Computed values

According to r²SCAN+rVV10, MgPbS₂ (112̄0) in R3̄m, rhombohedral (5.8 Å thick layer) has an electron affinity χ of 3.83 eV.